formula	symmetry	system	functional	remark	result
Y3Al(110) surface	Pm-3m, no. 221	-	r²SCAN	-	surface energy 1.08 J/m²
PbMgO3(11-23) surface	R3c, no. 161	-	r²SCAN	may be polar	surface energy 1.54 J/m²
Ru16SnSi15	Fm-3m, no. 225	-	r²SCAN	-	net magnetic moment 0.00 μB per atom
Mg2Ga2Se3S2	P-3m1	-	r²SCAN	-	electronic permittivity by r2SCAN 5.68
Sc15OsMo8O48	Fmm2, no. 42	-	r²SCAN	-	volume 11.6 Å³ per atom
Ta3B2	P4/mbm	(101) surface	r²SCAN	-	surface energy 3.70 J/m²
Ti2NbMo2(11-20) surface	R-3m, no. 166	-	the study of adsorption in HSE06+D4 (starting from r2SCAN's structures)	-	adsorption energy of H by HSE06+D4 -1.23 eV; adsorption energy of N by HSE06+D4 -3.04 eV; adsorption energy of H less that of N by HSE06+D4 1.81 eV
Mg2ZnSeS2	Cmc2_1, no. 36	-	r²SCAN	-	formation energy -1.37 eV per atom